Simulation summary

Compound & Space group & System & Method & Remark & Result \\
\hline
Si vacancy with added 4 H near the interface of SiO₂ on Si₀.₇₅Ge₀.₂₅(001) strained to Si & - & at a depth of 3.5 Å in the Si₀.₇₅Ge₀.₂₅ from interface 1 & r²SCAN & one site in one model; this method missed its lab check & Si-H bond length (charge state 0) 1.470 Å; harmonic Si-H stretch wavenumber (charge state 0) 2292 cm-1; anharmonic Si-H stretch wavenumber (charge state 0) 2220 cm-1; harmonic Si-D stretch wavenumber (charge state 0) 1649 cm-1; anharmonic Si-D stretch wavenumber (charge state 0) 1612 cm-1 \\
zinc-blende gallium monophosphide & - & Mg-on-Ga substitution neighboring a vacant P site, charge +1, spin 1/2, about C3v symmetry, nucleus: Ga with 3 P at 2.32 Å, with the most spin, mean of 3 alike & DD-PBE0 on HSE06 geometries & this charge is never the stable one; the isotropic part lacks core polarization & isotropic ⁶⁹Ga hyperfine coupling a 49.0 MHz; axial ⁶⁹Ga hyperfine coupling b (A∥ = a + 2b) 30.3 MHz \\
A-lanthanum(III) oxide & - & Al-on-La substitution neighboring a Hf-on-La substitution, charge -1, C1 symmetry, local vibrational mode: the 2nd highest of 4 found about its light atoms & r²SCAN & its lab check passed, but had no case like this & harmonic wavenumber 688 cm-1 \\
a-GaZnO (Ga:Zn = 1:2) & - & O atom (bonded to 1 Ga and 2 Zn; 2.64 Å from the defect) at an O vacancy holding two H (charge +2; as one H on metal and a hydroxyl; the missing O was bonded to 1 Ga and 3 Zn; nearest metals Ga at 1.7 Å, Zn at 2.3 Å, Zn at 2.8 Å, Zn at 3.0 Å and Zn at 3.4 Å) & HSE06 on r2SCAN geometries & such values missed their lab check; a learned potential made the glass & quadrupole coupling C_Q of ¹⁷O 4.50 MHz \\
aqueous Si(OH)₃-GeH₃ + HF + H₃O⁺ reaction (Si–Ge cleavage, SiGe cluster model) & - & 3 extra explicit H2O, [preassociated etchant] = 1 M, associative mechanism & ωB97M-V/C-PCM//B3LYP-D4 & this method missed its lab check; in ωB97M-V/SMD it lies below a neighboring minimum, so is no barrier from that side & Gibbs energy of the third transition state relative to the separated reactants (2 H transfers, 25 °C) 78.3 kJ/mol \\
diamond-cubic germanium & Fd3̄m & Au substitutional, at the measured lattice, charge 0, spin 1/2, about Cs symmetry, nucleus: Ge with 4 Ge at 2.43 to 2.46 Å, 4.73 Å from the atom with the most spin, mean of 2 alike & DD-PBE0 on HSE06 geometries & sensitive to the k-mesh & net spin on the atom (in its Voronoi cell) 0.016 electrons \\
CH₄ adsorbed on GaAs(110) with one OH on each top Ga and one H on each top As & - & adsorbed without dissociation, 0.74/nm² & r2SCAN+rVV10 & the surface is metastable, as it has a lower form & shortest nonbonded distance from adsorbate H to surface O 2.58 Å; largest change in C-H bond length on adsorption 0.003 Å \\
a-SiO₂ surface, OH coverage 4.1 nm⁻² & - & reaction O-H* + O-WCl5* → (O)2WCl4* + HCl (later ligand exchange; following O-H* + WCl6 → O-WCl5* + HCl; the grafted W is bonded to one O of the surface), 1.45 nm² simulation cell & transition-state theory on r2SCAN+rVV10 & this method missed its lab check on barriers; may be largely strain; one patch of a glass that a learned potential made & log10 of the rate constant of crossing the barrier in s⁻¹ (100 °C) -12.3; log10 of the rate constant of crossing the barrier in s⁻¹ (200 °C) -7.2; log10 of the rate constant of crossing the barrier in s⁻¹ (300 °C) -3.8; log10 of the rate constant of crossing the barrier in s⁻¹ (400 °C) -1.5 \\